YKS<sub>2</sub> in #141 / DFT (r2SCAN) / bulk modulus K: 51 GPa
MnFe<sub>2</sub>Ge in #123 / DFT (r2SCAN) / bulk modulus K: 168 GPa
SnSb<sub>2</sub>Te in #166 / r2SCAN+rVV10 / bulk modulus K: 31 GPa
BiCsSe<sub>2</sub> in #166 / r2SCAN+rVV10 / bulk modulus K: 37 GPa